Simulation summary

1. O3 adsorbed on chlorinated rutile TiO2(110), with 2.6 terminal Cl and 2.6 bridging Cl per nm², coverage 0.87 per nm², intact: r2SCAN+rVV10 surface deformation energy 0.12 eV, molecular deformation energy on adsorption 0.02 eV, adsorbate-slab interaction energy, excluding deformation energies -1.05 eV, nonlocal vdW term of the adsorption energy -0.29 eV, zero-point energy change upon adsorption (ΔZPE) 0.05 eV, highest normal-mode wavenumber of the adsorbate in the harmonic approximation 1166 cm⁻¹
2. 2,2,6,6-tetramethyl-3,5-heptanedione (enol) adsorbed on bare TiN(100), coverage 0.56 per nm², intact: r2SCAN+rVV10 surface deformation energy 1.00 eV, molecular deformation energy on adsorption 2.99 eV, adsorbate-slab interaction energy, excluding deformation energies -6.36 eV, nonlocal vdW term of the adsorption energy -0.97 eV
3. MeCHO adsorbed on Si(100)-(2×1), with one OH and one H on each dimer, and every OH on the same side of the row, coverage 0.85 per nm², intact: r2SCAN+rVV10 (remark: at best metastable, as a reacted form is lower in r2SCAN+rVV10) surface deformation energy 0.08 eV, molecular deformation energy on adsorption 0.01 eV, adsorbate-slab interaction energy, excluding deformation energies -0.69 eV, nonlocal vdW term of the adsorption energy -0.17 eV
4. pyridine adsorbed on bare β-Ga2O3(010), coverage 0.73 per nm², intact: r2SCAN+rVV10 (remark: the surface is metastable, as it has a lower form) surface deformation energy 0.43 eV, molecular deformation energy on adsorption 0.04 eV, adsorbate-slab interaction energy, excluding deformation energies -2.64 eV, nonlocal vdW term of the adsorption energy -0.37 eV
5. RuCp2 adsorbed on Co(0001), with a full layer of H in fcc hollows, coverage 1.19 per nm², intact: r2SCAN+rVV10 surface deformation energy 0.00 eV, molecular deformation energy on adsorption 0.00 eV, adsorbate-slab interaction energy, excluding deformation energies -0.55 eV, nonlocal vdW term of the adsorption energy -0.48 eV
6. 3-hexyne adsorbed on amorphous Si3N4 with 4.3 NH2 and 4.3 NH per nm², coverage 0.86 per nm², intact: r2SCAN+rVV10 (remark: one small patch, and a learned potential made the glass; the surface is metastable, as it has a lower form; at best metastable, as a reacted form is lower in r2SCAN+rVV10) surface deformation energy 0.06 eV, molecular deformation energy on adsorption 0.01 eV, adsorbate-slab interaction energy, excluding deformation energies -0.80 eV, nonlocal vdW term of the adsorption energy -0.40 eV
7. MeSO3H adsorbed on bare θ-TaN(0001), ending in Ta, coverage 1.12 per nm², intact: r2SCAN+rVV10 (remark: the surface is metastable, as it has a lower form; at best metastable, as a reacted form is lower in r2SCAN+rVV10) surface deformation energy 0.16 eV, molecular deformation energy on adsorption 0.60 eV, adsorbate-slab interaction energy, excluding deformation energies -2.11 eV, nonlocal vdW term of the adsorption energy -0.36 eV
8. MgCp2 adsorbed on Mo(110), with half a layer of O in threefold hollows (2×1), coverage 0.89 per nm², intact: r2SCAN+rVV10 (remark: partly dissociated, with a bond stretched by over 18%) surface deformation energy 0.56 eV, molecular deformation energy on adsorption 2.74 eV, adsorbate-slab interaction energy, excluding deformation energies -5.15 eV, nonlocal vdW term of the adsorption energy -0.87 eV
9. SiMe2Cl2 adsorbed on bare Ru(0001), coverage 0.99 per nm², intact: r2SCAN+rVV10 (remark: at best metastable, as a reacted form is lower in r2SCAN+rVV10) surface deformation energy 0.07 eV, molecular deformation energy on adsorption 0.03 eV, adsorbate-slab interaction energy, excluding deformation energies -1.00 eV, nonlocal vdW term of the adsorption energy -0.55 eV
10. O3/a-SiO2 (dried surface, strained exposed Si, 1.4 free OH nm⁻²), coverage 0.69 per nm², intact: r2SCAN+rVV10 (remark: one small patch, and a learned potential made the glass; the surface is metastable, as it has a lower form) surface deformation energy 1.43 eV, molecular deformation energy on adsorption 0.51 eV, adsorbate-slab interaction energy, excluding deformation energies -2.66 eV, nonlocal vdW term of the adsorption energy -0.15 eV, zero-point energy change upon adsorption (ΔZPE) 0.05 eV, highest normal-mode wavenumber of the adsorbate in the harmonic approximation 1281 cm⁻¹
11. MeNCH2 adsorbed on hydroxylated α-Al2O3(0001), with 15.3 bridging OH per nm², coverage 0.73 per nm², intact: r2SCAN+rVV10 surface deformation energy 0.07 eV, molecular deformation energy on adsorption 0.01 eV, adsorbate-slab interaction energy, excluding deformation energies -0.59 eV, nonlocal vdW term of the adsorption energy -0.18 eV
12. adsorbed Si5H12 on bare Cu(111), coverage 1.14 per nm², intact: r2SCAN+rVV10 (remark: partly dissociated, with a bond stretched by over 18%; at best metastable, as a reacted form is lower in r2SCAN+rVV10) surface deformation energy 0.18 eV, molecular deformation energy on adsorption 4.69 eV, adsorbate-slab interaction energy, excluding deformation energies -7.67 eV, nonlocal vdW term of the adsorption energy -0.94 eV
13. EtOH adsorbed on bare Ir(111), coverage 0.98 per nm², intact: r2SCAN+rVV10 surface deformation energy 0.04 eV, molecular deformation energy on adsorption 0.04 eV, adsorbate-slab interaction energy, excluding deformation energies -1.02 eV, nonlocal vdW term of the adsorption energy -0.36 eV
14. EtSH adsorbed on bare α-MoO3(010), coverage 0.77 per nm², intact: r2SCAN+rVV10 (remark: the gap nearly closes, so it's sensitive to the cell and method) surface deformation energy 0.01 eV, molecular deformation energy on adsorption 0.00 eV, adsorbate-slab interaction energy, excluding deformation energies -0.28 eV, nonlocal vdW term of the adsorption energy -0.19 eV
15. Cl2/H/Si0.5Ge0.5(100)-(2×1) with 1 ML H, i.e. one H per surface dimer atom, coverage 0.82 per nm², intact: r2SCAN+rVV10 (remark: one random arrangement of the alloy; at best metastable, as a reacted form is lower in r2SCAN+rVV10) surface deformation energy 0.02 eV, molecular deformation energy on adsorption 0.05 eV, adsorbate-slab interaction energy, excluding deformation energies -0.37 eV, nonlocal vdW term of the adsorption energy -0.16 eV, zero-point energy change upon adsorption (ΔZPE) 0.01 eV, highest normal-mode wavenumber of the adsorbate in the harmonic approximation 397 cm⁻¹
16. NH on fluorinated monoclinic HfO2(-111) with 18.3 F/nm², coverage 0.76 per nm², intact: r2SCAN+rVV10 (remark: the surface is metastable, as it has a lower form; a bond of the surface opens) surface deformation energy 2.09 eV, molecular deformation energy on adsorption 0.01 eV, adsorbate-slab interaction energy, excluding deformation energies -3.58 eV, nonlocal vdW term of the adsorption energy 0.06 eV, zero-point energy change upon adsorption (ΔZPE) 0.24 eV, highest normal-mode wavenumber of the adsorbate in the harmonic approximation 3428 cm⁻¹